Calculated properties

a shorted capacitor of polar (Pca21) Hf0.5Zr0.5O2 (001) between RuAl(110) electrodes, 8 cation planes thick, ordered alloy, CsCl-type RuAl strained to fit the film, abrupt single-domain model, polarization counted from cubic fluorite, with 1/2 O removed and 1/2 F added for each outermost cation at its top interface, polarized toward the top interface | r²SCAN+rVV10 (remark: the same calculation in HSE06 missed its lab check) | n-type SBH (polarization away from the interface) 1.69 eV | E_C − E_F at the interface that the polarisation points towards 2.26 eV | hole SBH at the interface on the tail side of the polarization vector 2.92 eV | hole barrier Φ_h at the interface with positive bound polarization charge 2.36 eV
the first transition state in the aqueous cleavage of the Si-Si bond of SiH2(SiH3)-SiH3 (a cluster model of silicon) by OH⁻, 1 further explicit water, etchant at 1 mol/L, associative path; at this point: Si-O forms | ωB97M-V/SMD//B3LYP-D4 (remark: the vibrations don't confirm a saddle) | Wiberg index of the scissile Si–Si bond to the leaving group 1 | IAO partial charge of the central Si 0.25 e | IAO charge q(Si) of the leaving atom 0.40 e | WBI(Si–O, forming) 0.09
isolated AlN(0001) slab of 7 cation planes built from the P6_3mc wurtzite phase, 2×2 cell (33 Å²), OH⁻ on the +P face and H⁺ on the −P face, 3 each, 1 La-for-Al substitution(s) in the outermost cation layer at the −P surface | LDA on r²SCAN+rVV10 geometries (remark: the same calculation in r2SCAN+rVV10 missed its lab check; includes a lasting rearrangement of the host) | E_seg vs. slab center (negative favors segregation) -1.862 eV per La
wurtzite GaN with Be on 16.7% of the cation sites and Ge on 16.7% of the cation sites, stress-free, one quasi-random Ga32Be8Ge8N48 cell | r²SCAN+rVV10 | density ρ 5.784 g/cm³ | effective polar phonon frequency perpendicular to c 559 cm-1 | c-axis effective polar phonon wavenumber 542 cm-1
gaseous InCl(OtBu), name: (tert-butoxo)chloroindium | binary-encounter-Bethe (BEB) theory on G0W0 levels//ωB97X-D3(BJ) (remark: not checked against measurements) | 10 eV total electron ionisation (EI) cross-section 0.143 Å² | 12 eV total electron ionisation (EI) cross-section 0.825 Å² | 15 eV total electron ionisation (EI) cross-section 3.11 Å² | 20 eV total electron ionisation (EI) cross-section 7.80 Å² | 30 eV total electron ionisation (EI) cross-section 14.4 Å² | 50 eV total electron ionisation (EI) cross-section 19.9 Å²
corundum (aluminium oxide), hydrogen-fluorine pair (H_{i}–F_{O}), spin magnetic moments of 1 and 0 μB in charge states +1 and 0, respectively | HISS (remark: one charge is never the lowest (negative U); one vibration describes it poorly; such values missed their lab check) | S (q = +1, from the q = 0 geometry) 69 | ħω_eff, charge state q = +1, along the +1/0 configuration coordinate 44 meV | S (q = 0, from the q = +1 geometry) 51 | ħω_eff, charge state q = 0, along the +1/0 configuration coordinate 53 meV | luminescence band width at 0 K for capture of an electron by the defect with charge +1 0.66 eV | 0 K emission peak width (FWHM) for capture of a VBM hole by the 0 charge state 0.79 eV
o-hafnium dioxide (space group Pca2_1), oxygen interstitial (O_{i}), spin magnetic moments of 0 and 1 μB in charge states 0 and -1, respectively | DD-r²SCAN (remark: one charge is never the lowest (negative U)) | mass-weighted displacement ΔQ between charge states 0 and -1 4.14 amu^½ Å | maximum atomic displacement between charge states 0 and -1 0.42 angstrom
c-indium sesquioxide, tin-nitrogen pair (Sn_{In}–N_{O}), ground-state structure at each charge state q | r²SCAN (remark: the pair may not be bound; its two charges lie on unlike sites or axes; not checked against measurements) | (2+/+) charge transition level above the VBM 0.25 eV | rate of change with pressure of E_T − E_V for the (+2/+1) level -10 meV/GPa | pressure derivative of the (+2/+1) level depth below the conduction-band minimum 44 meV/GPa